Simulation summary

Task: estimate the HSE06 ΔSCF on r²SCAN+rVV10 geometries result for an N atom (bonded to N and O) of intact adsorbed N2O on bare, unpassivated (10$\bar{1}$0) GaN (coverage 1.01 per nm²) (remark: not checked against measurements; less sure, as electrons probably drifted into a level that the hole pulls down).
Answer: core-level N 1s binding-energy shift (relative to N bonded to N and O in gaseous N2O) -7.26 eV

Task: estimate the PBEsol ΔSCF on r²SCAN+rVV10 geometries result for an N atom (in a molecule with no bond to the surface; bonded to C and Mo; one of 2 alike) of intact adsorbed Mo(NtBu)2(NMe2)2 on (101) face of alpha-cristobalite SiO$_2$ carrying 4.9 hydroxyls per square nanometre as single silanols (coverage 0.61 per nm²) (remark: not checked against measurements).
Answer: core-level N 1s binding-energy shift (relative to N bonded to C and Mo in gaseous Mo(NtBu)2(NMe2)2) 0.96 eV

Q: What does PBEsol ΔSCF on r²SCAN+rVV10 geometries give for an N atom (in C16H41HfN4; bonded to 2 C and Hf; one of 3 alike) of reacted Hf(NEt2)4 (turned into C16H41HfN4 (with H from the slab, on O)) on amorphous Al2O3 with 7.2 OH per nm² (coverage 0.45 per nm²) (remark: not checked against measurements; one small patch, and a learned potential made the glass; the surface is metastable, as it has a lower form; other products may be lower)?
A: The core-level N 1s binding-energy shift (relative to N bonded to 2 C and Hf in gaseous Hf(NEt2)4) is -0.33 eV.

Q: What does HSE06 ΔSCF on r²SCAN+rVV10 geometries give for an N atom (bonded to N and C, and to Hf of the surface) of intact adsorbed benzotriazole on fluorinated monoclinic HfO$_2$($\bar{1}$11) with a surface F density of 18.3 × 10¹⁴ cm⁻² (coverage 0.76 per nm²) (remark: not checked against measurements; the surface is metastable, as it has a lower form; a bond of the surface opens)?
A: The core-level N 1s binding-energy shift (relative to N bonded to N and C in gaseous benzotriazole) is 2.01 eV.

Task: estimate the r²SCAN ΔSCF result for N$_\text{B}$–Si$_\text{B}$ in h-boron nitride (at the measured lattice, charge +1, atom: N with 3 N at 1.46 to 1.49 Å, part of the defect) (remark: such values missed their lab check).
Answer: core-level N 1s binding-energy shift (relative to the perfect crystal) 4.56 eV, initial-state part of the N 1s shift (relative to the perfect crystal) 4.83 eV and final-state (screening) part of the N 1s shift (relative to the perfect crystal) -0.27 eV